Simulation summary

Q: What does DFT-HSE06 give for interstitial O in cubic Y2O3 (space group Ia-3) (charge -1, spin 1/2, about C1 symmetry, nucleus: Y with 7 O at 2.26 to 2.38 Å, 2.26 Å from the atom with the most spin, mean of 2 alike) (remark: this charge is never the stable one; the isotropic part lacks core polarization)?
A: The principal ⁸⁹Y hyperfine value (smallest in size) is 6.20 MHz, the principal ⁸⁹Y hyperfine value (middle in size) is 7.86 MHz and the principal ⁸⁹Y hyperfine value (largest in size) is 8.27 MHz.